Calculated properties

Ru atom dissolved interstitially in amorphous Ru46W28N26, relaxed from the largest voids, mean over sites; RPBE on r2SCAN geometries (remark: not checked against measurements; a learned potential made the glass; the glass settled further at some sites); formation energy in the Ru-rich limit (bulk Ru reference) 0.95 eV
amorphous InGaZnO4 quenched at 270 K/ps, Ga atom (bonded to 5 O at 1.81 to 2.12 Å), defect-free, quenched sample 5; HSE06 on r2SCAN geometries (remark: such values missed their lab check; a learned potential made the glass); ⁷¹Ga NMR quadrupolar coupling parameter C_Q -23.2 MHz
6-atom Co cluster on clean beta-phase Si3N4(0001), lowest form found, unreacted with the surface; PBEsol (remark: the same calculation in r2SCAN+rVV10 missed its lab check; the surface is metastable, as it has a lower form); cluster binding energy per atom vs. separated adatoms on the surface (positive = bound) -0.04 eV; formation energy per atom relative to the bulk metal 0.74 eV; per-atom atomization energy of the supported cluster, to free atoms and the bare surface 5.08 eV; splitting energy into 4-atom + 2-atom adsorbed clusters -0.49 eV; splitting energy into 3-atom + 3-atom adsorbed clusters -0.86 eV
PBr2⁻ + O dissociation channel of electron attachment to an isolated POBr2 molecule; r2SCAN-D4//ωB97X-D3(BJ) (remark: not checked against measurements); thermochemical threshold at 0 K 3.40 eV
near-interfacial V_O in an amorphous HfO2/In3GaZn2O8 bilayer, both layers amorphous, 5.1 Å into the amorphous HfO2 from interface 1, total charge +2, reaction: H in the O vacancy + H on a nearby anion → the vacancy + H2; r2SCAN + harmonic transition-state theory (remark: one path at one site in one model; the reactants have a lower arrangement; only H's modes are counted; no tunnelling; not checked against measurements); factor by which the forward reaction is faster with hydrogen than with deuterium at 125 °C 3.6; factor by which the forward reaction is faster with hydrogen than with deuterium at 400 °C 2.4
MoF5 adsorbed on the silicon-terminated (112) face of tetragonal MoSi2 already carrying 16.9 silicon adatoms per square nanometer, 1.24 nm² cell; rev-vdW-DF2 (remark: the surface itself rearranges; the layer rearranges into a lower form than its reference; an adsorbed state may be short-lived; a ligand has nearly left the adsorbed molecule; the layer has a lower arrangement that the search missed); shortest Mo-Si distance (adsorbate Mo, surface Si) 2.53 Å; shortest F-Si distance (adsorbate F, surface Si) 1.69 Å; r_max(Mo–F), adsorbate-internal bonds 2.48 Å
Ti⁺ production in the gas phase through e⁻ + TiH → Ti⁺ + H + 2e⁻; ωB97M-V//ωB97X-D3(BJ) (remark: not checked against measurements); thermochemical threshold at 0 K 8.87 eV
BaPtSi (P213, no. 198), r2SCAN structure; HSE06 + Boltzmann transport with a constant relaxation time (remark: the same calculation in r2SCAN missed its lab check on Hall coefficients for a constant mean free path); ordinary low-field Hall coefficient R_H at 295 K (negative for electrons) 10.8 ×10⁻¹⁰ m³/C
dissociation of SiH4* into SiH3* and H* on the Si-terminated C54 TiSi2(111) surface precovered with 17.6 Ti atoms/nm², 1.36 nm² cell; rev-vdW-DF2 (remark: this method missed its lab check on clean surfaces' barriers; the program warned about an electronic state; the saddle is mainly another motion than the bond's breaking); transition-state energy referenced to the vapor-phase reactant -0.46 eV
gas-phase dissociative ionization e⁻ + Ti(NCO)(OMe)3 → Ti(OMe)3⁺ + NCO + 2 e⁻; PBE0-D3(BJ)//ωB97X-D3(BJ) (remark: not checked against measurements); thermochemical threshold at 0 K 10.96 eV
splitting of Co(CH2CHCH2)(CO)* into co-products Co(CH2CHCH2)* and CO* on the (0001) face of cobalt; harmonic transition-state theory on optB88-vdW//rev-vdW-DF2 (remark: the same calculation in rev-vdW-DF2 missed its lab check on barriers); log10 of the forward rate constant in s⁻¹ at 200 °C 11.5; log10 of the forward rate constant in s⁻¹ at 300 °C 11.6; log10 of the forward rate constant in s⁻¹ at 400 °C 11.8; log10 of the reverse rate coefficient in s⁻¹ per surface site at 300 °C, for unit coverages of the reacting species 12.3
(2×1) phase of H-covered Si(001), reaction GeH2(g) + H* → GeH3* (insertion in a surface bond) at a surface Ge atom next to Si, 2.36 nm² cell; rev-vdW-DF2//r2SCAN+rVV10 (remark: not checked against measurements); reactant adsorption energy (negative if bound) -0.99 eV; reaction energy with the separated reactants as the zero of energy, to the product -2.12 eV
amorphous In-Ga-Zn-O (In:Ga:Zn = 1:1:2), O atom (bonded to 2 Ga and 1 Zn; 4.00 Å from the defect) at an O vacancy (charge +2; the missing O was bonded to 2 In and 2 Zn; nearest metals Zn at 1.7 Å, In at 2.6 Å, Ga at 3.0 Å, Zn at 3.1 Å and Zn at 3.2 Å); r2SCAN (remark: such values missed their lab check; a learned potential made the glass; includes a lasting rearrangement of the glass); ¹⁷O quadrupole coupling constant (C_Q) 5.55 MHz; quadrupolar asymmetry parameter η_Q 0.25
non-crystalline In-Zn oxide of metal composition In:Zn = 2:1, O atom (bonded to 3 In and 1 Zn; 2.89 Å from the defect) at interstitial H (charge -1; as H on metal; nearest metals In at 1.9 Å, In at 2.1 Å, In at 3.6 Å, In at 3.7 Å and In at 3.8 Å); r2SCAN (remark: such values missed their lab check; a learned potential made the glass; usually not the lowest form at this charge; the sign means little, as η is near 1); ¹⁷O quadrupole coupling constant (C_Q) -2.85 MHz; quadrupolar asymmetry parameter η_Q 1
loss of F⁻ from LaF2 on gas-phase electron attachment to leave neutral LaF; PBE0-D3(BJ)//ωB97X-D3(BJ) (remark: not checked against measurements); thermochemical threshold at 0 K 3.31 eV
transition state of the gas-phase protolysis Ir(EtCp)(cod) + HCOOH → Ir(HCOO)(cod) + EtCpH, singlet path; EtCpH: 1-ethylcyclopentadiene, cod: 1,5-cyclooctadiene; ωB97X-D3(BJ); imaginary-mode wavenumber (magnitude) 1572 cm⁻¹; net charge of the first reactant fragment from Hirshfeld population analysis 0.04 e